DFT results

Within transition-state theory on optB88-vdW//r²SCAN+rVV10, the reaction O-H* + Ru(EtCp)2 → O-Ru(EtCp)* + EtCpH (Ru(EtCp)2 = bis(ethylcyclopentadienyl)ruthenium) at a full inhibitor layer of methanesulfonic acid (bound by MeSO3H + OH* → CH3SO3* + H2O; 0.7 per nm²) on methylated amorphous SiO2 (a model of SiOCH), with 2.8 Si-CH3 and 1.4 OH per nm² (1.45 nm² cell, gas at 10 Pa) (remark: not checked against measurements; one patch of a glass that a learned potential made; the slab may have a lower form; with estimated vibrations) is found to have a log10 of net reaction events per site per second at 150 °C, disregarding competing reactions of -19.1, a log10 of net reaction events per site per second at 250 °C, disregarding competing reactions of -14.7 and a log10 of net reaction events per site per second at 350 °C, disregarding competing reactions of -12.0.
the gas-phase dissociative ionization e⁻ + TaCl5(thf) → TaCl5 + THF⁺ + 2 e⁻ (thf: tetrahydrofuran) was studied in B2GP-PLYP-D3(BJ)//ωB97X-D3(BJ) (remark: not checked against measurements), where its thermodynamic threshold energy at 0 K equals 10.56 eV.
Within BEEF-vdW on rev-vdW-DF2 geometries, an ordered monolayer of the alkyne C14H26 (R-C≡CH → RCC* + ½ H2, R = dodecyl) on clean Co(0001) single-crystal surface (5.44 × 10¹⁴ molecules/cm², 2 per cell) (remark: this kind of calculation missed its lab check; such changes were mostly too negative) is found to have a work function change upon coating of -1.22 eV.
Within HSE06 on r²SCAN geometries, an O atom (bonded to 2 In, 1 Ga and 1 Zn; 3.75 Å from the defect) at interstitial H (charge +1; as a hydroxyl; nearest metals Zn at 2.3 Å, Zn at 2.4 Å, Zn at 2.4 Å, In at 2.5 Å and Ga at 3.0 Å) in amorphous In-Ga-Zn oxide (In:Ga:Zn = 4:2:3) (remark: such values missed their lab check; a learned potential made the glass; the sign means little, as η is near 1) is found to have a nuclear quadrupole coupling constant C_Q of ¹⁷O of 2.89 MHz.
Within harmonic transition-state theory on RPBE//rev-vdW-DF2, the step c-[CH2CH2CH2CH2CHCH](ad) → c-[CH2CH2CH2CHCHCH](ad) + H(ad) on the Si-terminated (112) facet of tetragonal-phase WSi2 is found to have a log10 of the forward rate constant in s⁻¹ at 200 °C of 8.0, a log10 of the forward rate constant in s⁻¹ at 300 °C of 8.9, a log10 of the forward rate constant in s⁻¹ at 400 °C of 9.6, a log10 k_b (s⁻¹ per site, unit coverages) at 300 °C of 5.5 and a log10 of the reaction probability per incident gas molecule at 300 °C of -6.7.
N on O's site in free-standing monolayer SnO was studied in r²SCAN+rVV10 + spin-orbit coupling (remark: such values missed their lab check), where its donor level (+/0) above E_v equals -0.05 eV, its donor level (+/0) below E_c equals 3.46 eV, its ε(+1/0) − E_vac equals -5.91 eV, its acceptor level (0/-) above E_v equals 1.15 eV, its acceptor level (0/-) below E_c equals 2.26 eV and its ε(0/-1) − E_vac equals -4.71 eV.
an isolated He⁰–Kr⁰ atom pair (lowest electronic state found, relative to the separated-atom limit) was studied in scalar-relativistic PBE0 (remark: the same calculation in r2SCAN missed its lab check on noble gases' repulsion below 80 eV), where its interatomic potential at 0.3 Å equals 628.6 eV, its interatomic potential at 0.35 Å equals 451.0 eV, its interatomic potential at 0.4 Å equals 335.7 eV, its interatomic potential at 0.45 Å equals 254.4 eV, its interatomic potential at 0.5 Å equals 194.5 eV and its interatomic potential at 0.6 Å equals 116.4 eV.
Within r²SCAN on r²SCAN+rVV10 geometries, a Ti atom (in Cl3Ti; bonded to 3 Cl, and to 2 O of the surface) of the adsorbed product of the step O-H* + TiCl4 → O-TiCl3* + HCl on hydroxylated m-HfO2(-111) with terminal and bridging OH coverages of 2.3 and 2.3 nm⁻² (adsorbate coverage of 0.76 per nm²) (remark: the product may have lower forms) is found to have a Bader atomic charge q(Ti) in the electronic ground state of 2.11 e.
Within r²SCAN on r²SCAN+rVV10 geometries, a C atom (bonded to H and 2 C, and to Si of the surface) of intact adsorbed acetylacetone (enol) on bare CoSi2(111), ending in a Si-Co-Si trilayer (coverage 0.91 per nm²) is found to have a Bader atomic charge q(C) in the electronic ground state of -0.35 e, a Bader charge on C in the core-hole state, including the charge of the hole of -1.33 e and a number of electrons gained by the adsorbate on core-hole formation from Bader analysis, which overestimates the charge transfer of 0.66.
Within HSE, a lanthanum atom occupying an aluminum lattice site in α-AlF3 (remark: less sure for a partly filled d or f shell; a charge may not be stable; the host's gap may be too narrow) is found to have a donor level (+/0) above E_v of 0.52 eV and a donor level (+/0) below E_c of 10.01 eV.
Within RPBE, Al-doped Ir Σ5 (210)[001] symmetric tilt grain boundary (fcc) (0.83 nm² per solute atom) (remark: the same calculation in r2SCAN missed its lab check) is found to have an E_seg at the most favorable segregation site, relative to a substitutional site in bulk Ir (negative if bound) of -0.39 eV.
Within r²SCAN+rVV10//rev-vdW-DF2, Al(CH3)3 adsorbed on the Ni(111) surface (remark: the same calculation in rev-vdW-DF2 missed its lab check; some starts fell apart, so it may be short-lived) is found to have an adsorption energy E_ads (negative = bound) of -1.72 eV and a formation energy, ΔE_form, using solid Al, CH4 gas and H2 gas as references of 0.46 eV.